Simulation summary

| Compound | Space group | Method | Remark | Total magnetic moment per atom [μB per atom] | lab value |
|---|---|---|---|---|---|
| Magnéli phase V5O9 | P-1 | HSE | - | 0.50 | - |
| Mn7SiO12 | I41/acd | revPBE | in its own antiferromagnetic order | 0.00 | - |
| red bronze KMo$_{3}$O$_{9}$ | C2/m | AM05 | - | 0.00 | - |
| GdFeO3 | Pnma | RPBE | in its own antiferromagnetic order | 0.00 | saturation moment per atom = 0.0098 μB (orthoferrite, in a saturating field, weak ferromagnetic moment of canted antiferromagnet) |